hybrid DFT (HSE06) run on Al1 As3 In3 Sb1 (Pmm2, orthorhombic), at a pressure of 1.5 GPa finished: calculated smallest direct gap = 0.641 eV
DFT-PBEsol run on Au2 Ga1 In1 O4 (Pmma, orthorhombic) finished: energy of formation = -1.09 eV per atom